[r2SCAN] AgCu₂Al₂In₂ (No. 38): cell volume per atom = 17 Å³/atom